Calculated properties

Calculations on a nanosheet of TaBSe (R-3m) (2 layers) with DFT (LDA) (remark: doubtful) yield a vacuum work function of 5.00 eV. With DFT-PBEsol, we obtain for a thin (110)-oriented layer of TlTm (about 11 Å thick) a vacuum work function of 3.52 eV. Calculations on the (110) surface of IrTa8 (I4/mmm) (20.5 Å film) with DFT-PBEsol yield a vacuum work function of 4.86 eV. Calculations on a nanosheet of W2TaS4Se2 (Cm) (1 layer) with rVV10 (remark: doubtful) yield a vacuum work function of 5.43 eV. With r2SCAN+D3(BJ)-ATM, we obtain for the (110) surface of CuAg9 (C2/m) (11.2 Å film) a vacuum work function of 4.14 eV. Calculations on the (11-20) surface of Ir7Rh2 (P-31m) (4.7 Å film) with DFT-PBEsol yield a vacuum work function of 5.36 eV. Calculations on the (11-20) surface of Y3N2 (R-3m) (3.5 Å film) with DFT-HSE06 yield a vacuum work function of 2.93 eV. Calculations on the (010) surface of ZnAgNiLa2 (P21/m) (9.0 Å film) with DFT-HSE06 yield a vacuum work function of 3.12 eV.